First-principles data

Task: estimate the r2SCAN+rVV10 result for MgP2 (space group Pna21).
Answer: theoretical band gap 1.49 eV

Task: estimate the r2SCAN+rVV10 result for orpiment (As2S3) (space group P21/c).
Answer: density 3.46 g cm⁻³, E_compound − E_competing phases -27 meV/atom and cohesive energy of the solid 3.24 eV/atom
Experimentally, it has a density of 3.49 g/cm³ (orpiment, from X-ray cell). Experimentally, As2S3 (phase not stated) has a cohesive energy of 3.32 eV per atom (heats of formation).

Task: estimate the DFT-r2SCAN result for Mg2CoZn3 (space group R-3m).
Answer: maximum local magnetic moment 1.40 μ_B, saturation magnetic polarisation Js 0.00 T, absolute spin polarisation at the Fermi level 0.00 % and E(lowest non-FM order) − E(FM) -8 meV per magnetic atom

Q: What does DFT-r2SCAN give for the (211) face of MgAgAs (space group Pnma)?
A: The γ_surf is 0.66 J m-2.